r²SCAN+rVV10 gives triclinic C9H16DyNaO9 (P-1) an electron m* at 17° relative to [110] of 2.5 mₑ, an electron m* at 16° relative to [1−10] of 4.3 mₑ and an electron effective mass at 2° from the normal to the ab plane of 49 mₑ. r²SCAN gives monoclinic CrSrSeO6 (C2) a me* at 19° from the (100) plane normal of 11 mₑ and an electron effective mass at 19° from the c axis of 35 mₑ. r²SCAN predicts that orthorhombic Ga2Sr3N4 (Pnna) has an electron m* (∥ b) of 0.26 mₑ, an electron m* (∥ c) of 0.28 mₑ and an electron mass parallel to the a-axis of 0.33 mₑ. r²SCAN+rVV10 gives triclinic MnKRbS3 (P-1) an electron effective mass at 6° from the normal to the ab plane of 1.8 mₑ, an electron effective mass at 13° from the a axis of 3.8 mₑ and an electron effective mass at 14° from the normal to the ac plane of 7.0 mₑ. r²SCAN predicts that monoclinic TiAg2SrF8 (P2/m) has an effective electron mass along a* of 4.0 mₑ, an electron m* (∥ c) of 7.5 mₑ and an electron m* (∥ b) of 16 mₑ. r²SCAN+rVV10 predicts that monoclinic Al2CaBa2As4 (C2/m) has an electron m* (∥ b) of 0.15 mₑ, an electron effective mass at 5° from the c axis of 0.60 mₑ and a me* at 5° from the (100) plane normal of 1.2 mₑ. r²SCAN+rVV10 gives Tl2MnSiS4 (C2/c) an electron m* (∥ b) of 0.98 mₑ, an electron effective mass at 10° from the a axis of 1.4 mₑ and an electron effective mass at 10° from the normal to the ab plane of 2.7 mₑ. r²SCAN gives tetragonal ZnNd2BaO5 (I4/mcm) an ab-plane effective electron mass of 0.59 mₑ and an electron m* (∥ c) of 1.8 mₑ.